{"compound": "CrAs2", "space_group": "C2/m", "system": "(100) surface, 7.6 Å film", "method": "LDA", "density of states N(E) averaged over approximately E_F ± 0.2 eV [states/eV per atom]": 0.710, "spin polarization around the Fermi energy [%]": 1.11, "maximum spin magnetic moment on a single atom [μ_B]": 2.096}
{"compound": "MgYSc", "space_group": "P4/nmm", "system": "(100) surface, 6.7 Å film", "method": "v2-sregTM", "density of states N(E) averaged over approximately E_F ± 0.2 eV [states/eV per atom]": 1.612}
{"compound": "(11-20)-oriented intermetallic SrGa5 surface", "space_group": "P6/mmm, hexagonal", "system": "4.6 Å thick layer", "method": "HSEsol", "remark": "doubtful", "density of states N(E) averaged over approximately E_F ± 0.2 eV [states/eV per atom]": 0.331}
{"compound": "(11-20)-oriented intermetallic UPt surface", "space_group": "R-3m, rhombohedral", "system": "8.5 Å thick layer", "method": "r2SCAN", "remark": "doubtful: the cell isn't fully relaxed", "density of states N(E) averaged over approximately E_F ± 0.2 eV [states/eV per atom]": 1.243, "spin polarization around the Fermi energy [%]": 40.85, "maximum spin magnetic moment on a single atom [μ_B]": 2.751}
{"compound": "scandium germanide (ScGe2)", "space_group": "Cmcm, orthorhombic", "system": "(001) facet, 7.6 Å thick layer", "method": "BEEF-vdW", "density of states N(E) averaged over approximately E_F ± 0.2 eV [states/eV per atom]": 0.545}
{"compound": "(010)-oriented intermetallic Ca3Pd2Sn3 surface", "space_group": "C2/m, monoclinic", "system": "4.6 Å thick layer", "method": "HSE12s", "remark": "doubtful", "density of states N(E) averaged over approximately E_F ± 0.2 eV [states/eV per atom]": 0.351}
{"compound": "(10-10)-oriented intermetallic W5Mo3 surface", "space_group": "R32, rhombohedral", "system": "8.2 Å thick layer", "method": "r2SCAN", "density of states N(E) averaged over approximately E_F ± 0.2 eV [states/eV per atom]": 0.877}
{"compound": "(001)-oriented Y4CTe2 surface", "space_group": "C2/m, monoclinic", "system": "21.8 Å thick layer", "method": "PBEsol", "density of states N(E) averaged over approximately E_F ± 0.2 eV [states/eV per atom]": 0.654}
{"compound": "(110)-oriented intermetallic BaSr surface", "space_group": "Fd-3m, cubic", "system": "10.1 Å thick layer", "method": "r²SCAN+SOC", "remark": "doubtful", "density of states N(E) averaged over approximately E_F ± 0.2 eV [states/eV per atom]": 1.274}
{"compound": "CaBSi", "space_group": "P-6m2, hexagonal", "method": "PBEsol", "density of states N(E) averaged over approximately E_F ± 0.2 eV [states/eV per atom]": 0.336, "average v_F [10⁵ m/s]": 6.076}
{"compound": "Np2NSb", "space_group": "R-3m", "system": "(11-20) surface, 8.3 Å film", "method": "PBEsol", "density of states N(E) averaged over approximately E_F ± 0.2 eV [states/eV per atom]": 2.818, "spin polarization around the Fermi energy [%]": 80.96}
{"compound": "(11-20)-oriented In5P3As2 surface", "space_group": "R-3m, rhombohedral", "system": "3.9 Å thick layer", "method": "r2SCAN", "density of states N(E) averaged over approximately E_F ± 0.2 eV [states/eV per atom]": 0.221}
{"compound": "(110)-oriented intermetallic Mg2PtSn surface", "space_group": "P4/mmm, tetragonal", "system": "8.9 Å thick layer", "method": "vdW-DF2", "remark": "doubtful", "density of states N(E) averaged over approximately E_F ± 0.2 eV [states/eV per atom]": 0.408}
{"compound": "intermetallic CaAuZn2", "system": "(010)-oriented film, around 10 Å in thickness, indices relative to the ordered structure's axes", "method": "BEEF-vdW", "density of states N(E) averaged over approximately E_F ± 0.2 eV [states/eV per atom]": 0.575}
{"compound": "Zr6GaBi2", "space_group": "P-62m", "method": "LDA", "density of states N(E) averaged over approximately E_F ± 0.2 eV [states/eV per atom]": 0.379}
{"compound": "tantalum molybdenum silicide (TaMoSi)", "space_group": "Ima2, orthorhombic", "system": "(010) facet, 12.0 Å thick layer", "method": "HSE06", "density of states N(E) averaged over approximately E_F ± 0.2 eV [states/eV per atom]": 0.458}
{"compound": "(100)-oriented intermetallic Ta2WMn surface", "space_group": "Pmma, orthorhombic", "system": "8.9 Å thick layer", "method": "LDA", "density of states N(E) averaged over approximately E_F ± 0.2 eV [states/eV per atom]": 0.882}
{"compound": "(100)-oriented CSi7 surface", "space_group": "C2/m, monoclinic", "system": "11.2 Å thick layer", "method": "r2SCAN", "density of states N(E) averaged over approximately E_F ± 0.2 eV [states/eV per atom]": 0.327}
{"compound": "cerium nickel phosphide (CeNi2P2)", "space_group": "I4/mmm, tetragonal", "method": "r2SCAN", "density of states N(E) averaged over approximately E_F ± 0.2 eV [states/eV per atom]": 0.859}
{"compound": "RhPt2B", "space_group": "Pmmn", "method": "HSE06", "density of states N(E) averaged over approximately E_F ± 0.2 eV [states/eV per atom]": 0.443}
{"compound": "nickel bismuth telluride (NiBiTe)", "space_group": "Pmn21, orthorhombic", "method": "rVV10", "density of states N(E) averaged over approximately E_F ± 0.2 eV [states/eV per atom]": 0.613}
{"compound": "(100)-oriented ZrPS surface", "space_group": "P4/nmm, tetragonal", "system": "3.6 Å thick layer", "method": "r2SCAN", "density of states N(E) averaged over approximately E_F ± 0.2 eV [states/eV per atom]": 0.882}
{"compound": "(100)-oriented intermetallic Ru2CoAl3 surface", "space_group": "P4/nmm, tetragonal", "system": "10.4 Å thick layer", "method": "HISS", "density of states N(E) averaged over approximately E_F ± 0.2 eV [states/eV per atom]": 0.331}
{"compound": "intermetallic CaYPt2", "system": "(110)-oriented film, around 10 Å in thickness, indices relative to the ordered structure's axes", "method": "PBEsol", "density of states N(E) averaged over approximately E_F ± 0.2 eV [states/eV per atom]": 0.478}
{"compound": "(11-20)-oriented intermetallic CaPdAgZn surface", "space_group": "R3m, rhombohedral", "system": "6.6 Å thick layer", "method": "r²SCAN+SOC", "density of states N(E) averaged over approximately E_F ± 0.2 eV [states/eV per atom]": 0.378}
{"compound": "intermetallic Zr5In3", "space_group": "Fmmm, orthorhombic", "method": "r2SCAN", "density of states N(E) averaged over approximately E_F ± 0.2 eV [states/eV per atom]": 0.974}
{"compound": "tin manganese telluride (Sn2MnTe4)", "space_group": "C2/m, monoclinic", "method": "TM", "density of states N(E) averaged over approximately E_F ± 0.2 eV [states/eV per atom]": 0.376, "spin polarization around the Fermi energy [%]": 19.97, "maximum spin magnetic moment on a single atom [μ_B]": 3.673}
{"compound": "intermetallic CaSc4Zn5", "space_group": "P4/mmm, tetragonal", "method": "r²SCAN+D3(BJ)", "density of states N(E) averaged over approximately E_F ± 0.2 eV [states/eV per atom]": 0.690}
{"compound": "(10-10)-oriented intermetallic RuCoCu surface", "space_group": "P-3m1, trigonal", "system": "8.9 Å thick layer", "method": "r2SCAN", "density of states N(E) averaged over approximately E_F ± 0.2 eV [states/eV per atom]": 0.793, "spin polarization around the Fermi energy [%]": -18.57, "maximum spin magnetic moment on a single atom [μ_B]": 2.043}
{"compound": "Ta2W", "space_group": "I4/mmm", "system": "(001) surface, 9.8 Å film", "method": "mBEEF", "density of states N(E) averaged over approximately E_F ± 0.2 eV [states/eV per atom]": 0.850}
{"compound": "(100)-oriented intermetallic Sn2HgBi2 surface", "space_group": "P-1, triclinic", "system": "8.8 Å thick layer", "method": "PBEsol", "remark": "doubtful", "density of states N(E) averaged over approximately E_F ± 0.2 eV [states/eV per atom]": 0.464}
{"compound": "lanthanum nickel copper silicide (LaNiCuSi2)", "system": "(100)-oriented film, film thickness ~8 Å, plane indexed on the ordered lattice, Au replacing the outermost Cu atoms", "method": "SOGGA", "density of states N(E) averaged over approximately E_F ± 0.2 eV [states/eV per atom]": 0.625}